formula & case & theory & remark & change in transition-state energy from the clean surface, with both energies relative to the gas [eV] \\
\hline
SiH4* → SiH3* + H* on Mo(110) precovered with 4.5 N(CH3)2/nm² & 1.12 nm² cell & RPBE//rev-vdW-DF2 & the layer rearranges into a higher form than its reference, and a lower one may exist; the clean surface's value is doubtful & 1.86 \\
dissociation of adsorbed CH3OH into adsorbed CH3O and H on Ru(0001) at an EtCp precoverage of 1.9 nm⁻² & 1.59 nm² cell & RPBE//rev-vdW-DF2 & it binds differently on the clean surface; the clean surface's cell may differ in width & 0.41 \\